First-principles data

DFT (PBEsol) predicts that Zr2Fe2Sn (space group P4/mbm) (remark: the magnetic order is undecided) has a net magnetic moment μ of 0.5 Bohr magnetons per atom.
r2SCAN meta-GGA gives PbY2ZrO6 (space group C2) a bulk modulus of 128 GPa.
r2SCAN meta-GGA predicts that K2Ag (space group P6/mmm) has a calculated energy band gap of 0.0 eV.
r2SCAN meta-GGA gives CrRu3Si4 (space group R3) a net magnetic moment μ of 0.2 Bohr magnetons per atom.
r2SCAN+U gives CoScVO4 (space group Imma) a maximum local magnetic moment of 2.50 μB, a μ_0M of 0.15 T and a ferromagnetic stabilization energy relative to the lowest competing magnetic order of -41 meV per magnetic atom.
r2SCAN meta-GGA gives Sc4Fe3CuSn4 (space group Pm) an average volume per atom of 19 Å^3/atom.
r2SCAN meta-GGA gives Be2AlGe2N5 (space group P21) a heat of formation of -0.9 eV atom⁻¹.
r2SCAN meta-GGA predicts that La3AgO5 (space group Pnma) has a heat of formation of -3.0 eV atom⁻¹.